First-principles data

| crystal | space group | case | theory | surface energy [J/m2] |
|---|---|---|---|---|
| Sc3MnNi2 | P4/mmm | (110) surface, 6.6 Å film | DFT (PBEsol) | 1.6 |